First-principles data

Task: estimate the transition-state theory on rev-vdW-DF2//r2SCAN+rVV10 (no better than guessing on published processes) result for the initial uptake of SiH4 with no inhibitor on bare Si(100), with buckled dimers (p(2×2)) versus amorphous SiO2 with 4.1 OH per nm² (precursor at 10 Pa) (remark: this method missed its lab check on sticking probabilities; first steps on ideal surfaces, not a film's selectivity; one patch of a glass that a learned potential made; the slab has a lower form; this approach missed its lab check on selectivity).
Answer: log10 R_uptake(bare Si) − log10 R_uptake(SiO2) at 400 °C 9.0 and log10 R_uptake(bare Si) − log10 R_uptake(SiO2) at 500 °C 7.6